DFT results

Task: estimate the r2SCAN+rVV10 result for a surface Mo atom (bonded to H and 10 Mo, and to C of the adsorbate; level with the adsorbate-free surface's top heavy atom; one of 2 alike) beside intact adsorbed MgCp2 on pristine molybdenum (110) substrate (θ = 0.89 nm⁻²) (remark: partly dissociated, with a bond stretched by over 18%).
Answer: bond length Mo-H 2.02 Å, shortest bond length Mo-Mo 2.61 Å, longest bond length Mo-Mo 3.19 Å and bond length Mo-C (to the adsorbate) 2.34 Å